crystal	space group	case	functional	remark	result
CuAu-I ordered In0.5Ga0.5As	-	He_i, alloy with ordered site occupancies, in the most stable geometry found along its diffusion pathway	HSE06 hybrid DFT	a rival form or path lies close; not checked against measurements	P_min (q = 0), lowest principal value of the elastic dipole tensor P_ij (P > 0 for expansion) 1.4 eV; middle principal value of the elastic dipole tensor P_ij at q = 0 (positive = expands the crystal) 1.6 eV; largest principal value of the elastic dipole tensor in charge state 0 (positive for lattice expansion) 1.9 eV
single interstitial Au atom in a-ZrB2	-	inserted into the largest voids, then relaxed, average over sites	PBEsol on r2SCAN geometries	not checked against measurements; a learned potential made the glass	solution energy relative to bulk Au 0.70 eV
the reaction Rh(EtCp)(cod)* → Rh(cyclo[CH2CH2CHCHCH2CHCHCH])(EtCp)* + H* on Rh(111) precovered with 1.3 (EtCp) per nm²	-	1.57 nm² cell, cod: 1,5-cyclooctadiene	rev-vdW-DF2	this method missed its lab check on clean surfaces' barriers; any barrier to entering the layer is left out	apparent activation barrier, referenced to the gas-phase reactant -0.74 eV
SiCH3* on Si-terminated HfSi(210) (cell axes b < c < a)	-	-	optB88-vdW//rev-vdW-DF2	the same calculation in rev-vdW-DF2 missed its lab check	energy of formation from CH4(g), SiH4(g) and H2(g) 0.35 eV
pristine GaAs(110)	-	etch step *AsH2 + *AsH → *As + AsH3(g) (AsH3 forming from AsH2 and a neighbouring AsH; once the site has reacted with 3 HCl), in-plane cell area of 1.35 nm²	HSE06-D3(BJ)//r2SCAN+rVV10	not checked against measurements; a better way to the gas may need less; the product's form varies between like surfaces	desorption energy E_des of the volatile product 1.07 eV
alpha-aluminum(III) oxide	-	H_i-C_O pair, total magnetization (μB): 1 for q = 0, 0 for q = -1	DD-r2SCAN	such values missed their lab check	luminescence band width at 0 K for capture of an electron by the defect with charge 0 0.81 eV; emission FWHM at 0 K for hole capture in charge state -1 0.73 eV
niobium diboride	#191	bound H–vacancy pair, with the vacancy on the Nb site,, H coordinated by 1 B	RPBE on rescaled r2SCAN geometries	not checked against measurements; the real crystal is probably full of vacancies, unlike this ideal one	ZPE-uncorrected E_bind(H_i–vacancy) with attraction taken as positive 1.07 eV; zero-point-corrected vacancy binding energy E_bind of interstitial H (ZPE from r2SCAN, positive when binding is favorable) 1.10 eV
protonolysis reaction NbCl4F(g) + HF(g) → NbCl3F2(g) + HCl(g)	-	-	CCSD(T)//ωB97X-D3(BJ)	the same calculation in ωB97M-V missed its lab check on activation energies; its basis overbinds saddles with such heavy atoms, so the barrier is probably too low	singlet TS enthalpy relative to isolated reactants (T = 298 K) 4.6 kJ/mol
amorphous In-Ga-Zn oxide (In:Ga:Zn = 1:3:2)	-	Ga atom (neighbours O at 1.90, 1.95, 1.98 and 2.03 Å; H at 1.69 Å; nearest metal Zn at 2.82 Å; 1.69 Å from the defect) at an O vacancy with one H 3.9 Å away (charge -1; as H on metal; the missing O was bonded to 1 Ga and 3 Zn; the metals nearest to the vacant site are Ga at 1.6 Å, Zn at 1.6 Å, Ga at 2.0 Å, Ga at 3.2 Å and Ga at 3.3 Å)	r2SCAN meta-GGA	not checked against measurements; a learned potential made the glass; it may ionize in a larger cell; metals trap two of the electrons, and in HSE06 such forms are almost never as stable as charge +1; without the cell's charged background, about 0.2 eV higher per unit of positive charge; with the core hole its sign may differ	initial-state Ga 1s binding energy relative to the average for gallium in the defect-free film 0.26 eV; ΔE_B(Ga 1s, initial state) with respect to the same site in the defect-free cell 0.05 eV
acid dissociation [Ba(C2O4)(H2O)8] ⇌ [Ba(C2O4)(OH)(H2O)6]⁻ + H2O + H⁺ in aqueous solution	-	ligand, in any protonation state: oxalate	r2SCAN-D4/SMD//B3LYP-D4 with no outer waters and a literature proton hydration energy	the same calculation in ωB97M-V/SMD missed its lab check; the method's mean absolute error on like measurements is 4.0 log units	−log K_a at 25 °C 16.6
ordered Mg0.125Zn0.875Se	#216	C_Zn, ordered alloy, 24g, Se×4 at 2.46 Å on average	r2SCAN with HSE06 band edges	the host's gap may be too narrow	ε(+1/+2) − E_v 0.66 eV; E_c − ε(+1/+2) 1.83 eV; ε(0/+1) − E_v 1.29 eV; E_c − ε(0/+1) 1.21 eV; ε(-1/0) − E_v 1.84 eV; E_c − ε(-1/0) 0.66 eV
a free-standing (001) film of 6 cation layers cut from antipolar orthorhombic (Pbca) Hf0.5Zr0.5O2	-	indexed on a 10.0 × 5.2 × 5.1 Å cell, Hf and Zr in alternate planes, bare, doped with 1 La for Hf and 1 interstitial H per 53 Å² cell, dopants in the second cation layer	r2SCAN+rVV10	not checked against measurements	dopant-induced mean bond-vector change of cation layer 1 (layers counted from the face near the dopants) 0.65 Å; dopant-induced mean bond-vector change of cation layer 2 (layers counted from the face near the dopants) 0.50 Å; dopant-induced mean bond-vector change of cation layer 3 (layers counted from the face near the dopants) 0.10 Å; dopant-induced mean bond-vector change of cation layer 4 (layers counted from the face near the dopants) 0.03 Å; dopant-induced mean bond-vector change of cation layer 5 (layers counted from the face near the dopants) 0.02 Å; dopant-induced mean bond-vector change of cation layer 6 (layers counted from the face near the dopants) 0.01 Å
surface step SiCl3* → SiCl2* + Cl* on the Ni termination of δ-Ni2Si(100) (cell axes b < a < c) covered beforehand with 5.7 SiCl per nm²	-	A = 1.05 nm²	r2SCAN+rVV10//rev-vdW-DF2	not checked against measurements; the layer rearranges into a higher form than its reference, and a lower one may exist	ΔE of reaction with adsorbates at infinite separation -0.29 eV
bare Cu(100)	-	surface Cu atom (bonded to 8 Cu, and to Cl of the adsorbate; 0.1 Å above the adsorbate-free surface's top heavy atom; one of 2 alike) beside intact adsorbed BCl3, coverage 0.99 per nm²	PBEsol ΔSCF on r2SCAN+rVV10 geometries	its lab check passed, but had no case like this	BE(Cu 2p3/2) relative to the Fermi edge with single-line experimental calibration 932.51 eV; Cu 2p3/2 BE shift from the substrate signal -0.30 eV
amorphous Y2Si2O7	-	one Ne atom, at one cell's bottleneck, in a ring of 3 Y, 2 Si and 5 O atoms, centred 1.42 Å from the nearest atom of the undisturbed glass, closest contact Ne to O 2.32 Å	PBE0-D3(BJ) on r2SCAN+rVV10 geometries	not checked against measurements; a learned potential made the glass; bonds of the glass change	activation energy for permeation, from the gas phase to the top of the easiest path through the glass 1.46 eV; diffusion barrier (highest point on the lowest-barrier path through the glass, relative to the lowest-energy site) 1.34 eV
indium zinc oxide (amorphous, 2 In per 1 Zn)	-	In atom (bonded to 5 O; 3.98 Å from the defect) at interstitial H (charge +1; as a hydroxyl; nearest metals In at 2.6 Å, In at 2.6 Å, In at 2.7 Å, Zn at 2.8 Å and Zn at 2.9 Å)	r2SCAN meta-GGA	not checked against measurements; a learned potential made the glass; without the cell's charged background, about 0.2 eV higher per unit of positive charge; with the core hole its sign may differ	initial-state In 1s binding energy relative to the average for indium in the defect-free film 0.08 eV; ΔE_B(In 1s, initial state) with respect to the same site in the defect-free cell 0.12 eV
indium gallium zinc oxide	#10	N_O-Mg_Zn pair, ordered-cation model, O site with local environment Ga×2, Zn×2, mean 2.03 Å, N↑ − N↓ equivalent to 1 μB at q = 0 and 0 μB at q = -1	DD-r2SCAN	the pair isn't bound at some charges	ε(-1/0) − E_v 2.78 eV; E_c − ε(-1/0) 1.30 eV
reaction Sc(CH3NCH2)* → Sc* + CH3NCH2* on Sc/Si-terminated ScSi(010) (axes c < a < b)	-	-	harmonic transition-state theory on r2SCAN+rVV10//rev-vdW-DF2	the same calculation in rev-vdW-DF2 missed its lab check on barriers	base-10 logarithm of the forward reaction rate constant in s⁻¹ at 200 °C -7.6; base-10 logarithm of the forward reaction rate constant in s⁻¹ at 300 °C -3.9; base-10 logarithm of the forward reaction rate constant in s⁻¹ at 400 °C -1.3; log10 of the reverse reaction rate per site in s⁻¹ at unit coverages and 300 °C 11.1
θ-CuAl2 with Zr substituted on Al sites at the (112)[1-10] symmetric tilt grain boundary	-	solute coverage of one atom per 0.83 nm²	RPBE	not checked against measurements	minimum segregation energy over all sites, relative to a substitutional site in bulk CuAl2 (negative if bound) -0.30 eV
clean InP(110)	-	band of the In-Cl stretch of Cl bonded to In (one mode per cell) at the reacting site after the step MoO2Cl2 → MoO2Cl* + Cl*, simulation cell of 1.5 nm²	r2SCAN+rVV10	the product may have lower forms	vibrational frequency in the harmonic approximation 327 1/cm
hydroxylated hexagonal La2O3(0001) surface at a coverage of 10.0 OH nm⁻²	-	F atom (in ClF, which has no bond to the surface; bonded to Cl) of reacted ClF3 (split into ClF2 (on La) and F (on La)), adsorbed at an areal density of 0.83/nm²	r2SCAN on r2SCAN+rVV10 geometries	one of several forms of this termination; the surface is metastable, as it has a lower form; other products may be lower; a little less sure, as it converged slowly	q_Bader(F) with the core hole (hole charge included) 0.08 e; Bader electrons gained by the adsorbate upon core-hole creation (overestimates the charge transfer) 0.19
bare Al(111)	-	Cl atom (in Cl3Ti; bonded to Ti) of the adsorbed product of the step TiCl4 → TiCl3* + Cl*, coverage 0.91 per nm²	r2SCAN ΔSCF on r2SCAN+rVV10 geometries	not checked against measurements; the product may have lower forms	Cl 2p3/2 BE shift (after adding the work function of the surface without adsorbates, reference: Cl attached to Ti in TiCl4 vapor) -3.61 eV; Cl 2p3/2 BE shift, initial-state part (adsorbate-free surface WF added, reference: Cl bonded to Ti in gas-phase TiCl4) -1.27 eV; electronic relaxation part of the work-function-corrected chlorine 2p3/2 XPS shift vs. Cl attached to Ti in TiCl4 vapour (Φ of the adsorbate-free surface added) -2.34 eV
polar Pca2₁ HfO2 containing La on 6.25% of cation sites together with compensating O-site vacancies on 1.56% of O sites	-	(111) film, biaxial strain ε = +3%, one quasi-random cation arrangement in a Hf30La2O63 cell	DFT-LDA	not checked against measurements	average low-frequency dielectric constant at constant strain 28.5; out-of-plane static relative permittivity of the film, strain-clamped 26.5; average ion-clamped dielectric constant ε_∞ 5.11; clamped static relative permittivity along a (long axis) 22.5; constant-strain static dielectric constant, b-axis component 29.1; κ along the polar axis c (static, fixed strain) 34.0
beta-trisilicon tetranitride	#176	Ag_i, charge 0, spin 1/2, about C3h symmetry, nucleus: N with 3 Si at 1.73 to 1.74 Å, 5.98 Å from the atom with the most spin, mean of 6 alike	DD-PBE0 on HSE06 geometries	-	isotropic ¹⁴N hfcc 1.14 MHz; nitrogen-14 anisotropic hyperfine parameter (A∥ − a)/2 0.07 MHz; ¹⁴N NQCC -2.37 MHz; local spin population from Voronoi analysis 0.002 electrons